Calculated properties

| crystal | system | theory | remark | vertical level above valence band of β-Ga2O3 (charge +1 to 0) [eV] | Franck-Condon relaxation energy in charge state 0 after the vertical transition from +1 [eV] | vertical level above valence band of β-Ga2O3 (charge 0 to +1) [eV] | Franck-Condon relaxation energy in charge state +1 after the vertical transition from 0 [eV] | ΔQ = (Σ mi ΔR_i²)^½ between charge states +1 and 0 [amu^½ Å] |
|---|---|---|---|---|---|---|---|---|
| vacant oxygen site near the boundary between amorphous Al2O3 and the (-201) face of β-phase Ga2O3 | layer: amorphous Al2O3, distance from interface 2: 2.6 Å, bonded atoms: 3 Al | hybrid DFT (HSE06) | one site in one model; a metastable level; this method missed its lab check; includes rebonding | 4.93 | 1.49 | 1.72 | 1.73 | 7.5 |